1. polar orthorhombic (Pca21) ZrO2, (001) film at 0% biaxial strain, single domain, axis 1 the long one and 3 along the polarization as counted from fluorite: r²SCAN+rVV10 (remark: not checked against measurements) effective thin-film piezoelectric coefficient d$_{33}$,f (substrate-clamped, along the surface normal) -4.42 pm/V
2. gas-phase DEA pathway of MnI(CO) with MnI⁻ as the ionic fragment and CO as the neutral fragment: CCSD(T)//ωB97X-D3(BJ) (remark: not checked against measurements; spin-contaminated) thermochemical reaction threshold ΔE(0 K) -1.19 eV
3. Ni2Si (Pnma), randomly placed interstitial O atoms, 6.2 per 100 lattice sites: LDA on PBEsol geometries density of states at the Fermi level 0.40 states/(eV atom)
4. silicon-doped HfO$_2$, monoclinic P21/c polymorph, 9.38% cation-site doping, stress-free, one quasi-random Hf29Si3O64 cell: GGA-PBEsol ε$_r$^S (static, mean) 18.1, smallest eigenvalue of the static ε$_r$ tensor at zero strain change 15.6, middle eigenvalue of the static dielectric tensor at fixed strain 18.1, maximum principal value of the clamped static dielectric tensor (constant strain) 20.6
5. aqueous reaction Ge(OH)$_3$-OH + HF (Ge-O bond cleavage), 3 further explicit waters, etchant at 1 mol/L, associative path: LC-ωPBE-D3(BJ)/SMD//B3LYP-D4 (remark: this method missed its lab check) Gibbs energy change ΔG for forming the prereaction complex from the separated reactants at 25 °C 23.7 kJ/mol, first transition-state Gibbs energy referenced to infinitely separated reactants (germanium–fluorine bond formation and 2 hydrogen transfers, 25 °C) 42.4 kJ/mol, G$_{rel}$ of the 1st intermediate (adduct, T = 25 °C, referenced to separated reactants) 22.9 kJ/mol, G(INT2, adduct) − G(separated reactants) at 25 °C 13.2 kJ/mol, Int3 adduct free energy vs. free reactants (25 °C) 5.7 kJ/mol, Gibbs energy ΔG of the Ge–O bond-breaking transition state TS3 at 25 °C referenced to infinitely separated reactants 25.8 kJ/mol
6. gaseous Ta(NtBu)(NH2), name: amido(tert-butylimido)tantalum: ωB97M-V//ωB97X-D3(BJ) Ta(6s) character of the hole left by vertical ionisation 57 %, Ta(5d) character of the hole left by vertical ionisation 33 %, proportion of the orbital losing an electron on vertical ionization that is not described by the free atoms' occupied shells 6 %, rms radius of the hole orbital for vertical ionization 1.8 Å
7. CH3 adsorbed on Al-terminated θ-CuAl2(001) precovered with 6.8 CH3 per nm², 1.46 nm² cell: rev-vdW-DF2 (remark: the surface itself rearranges) net adsorbate charge (Bader partitioning of the electron density) -0.67 e, ΔWF on adsorption -0.02 eV, upper end of the adsorbate's harmonic vibrational spectrum 3064 cm^-1
8. decomposition of surface-bound CH$_2$CCH to surface-bound CHCCH and hydrogen adatom on Mo(111): rev-vdW-DF2 (remark: this method missed its lab check) barrier height from the adsorbed reactant to the transition state 0.66 eV
9. silicon-doped ZrO$_2$, monoclinic P21/c polymorph, 6.25% cation-site doping, clamped to the polar phase's (001) plane at +1% biaxial strain, in its own lowest orientation, one quasi-random Zr30Si2O64 cell: r²SCAN+rVV10 average Bader charge of Si 3.29 e, average Bader charge of Zr 2.68 e, average Bader charge of O -1.36 e
10. Σ3 (112)[1-10] symmetric tilt grain boundary in bcc Ta: r²SCAN minimum Ta-Ta separation 2.81 Å
11. rock-salt TiN (Fm-3m), Cu on Ti's site next to a vacancy of Ti, in the lowest form on its migration path: GGA-PBEsol (remark: a rival form or path lies close; not checked against measurements) minimum principal component of the elastic dipole tensor (positive = expansive) -7.5 eV, intermediate eigenvalue of the elastic dipole tensor (positive for lattice expansion) -3.9 eV, largest principal value of the elastic dipole tensor (positive for lattice expansion) -3.9 eV
12. loss of Cl⁻ from gaseous TiCl$_4$(CO)⁻ to give TiCl$_3$(CO): ωB97M-V//ωB97X-D3(BJ) (remark: not checked against measurements) ΔE$_{diss}$(0 K) 2.75 eV